Simulation summary

DFT-r2SCAN run on interstitial H near the HfO2–GaAs(001) interface (Ga-terminated GaAs), 0.1 Å into the amorphous HfO2 from interface 2, the lower cation-terminated (001) face of GaAs against HfO2, bonded to 1 O at charge +1, bonded to 1 Ga + 1 Hf at charge -1 (remark: one site in one model; the same calculation in HSE06 missed its lab check) finished: transition level above valence band of GaAs (+1/-1) = 0.72 eV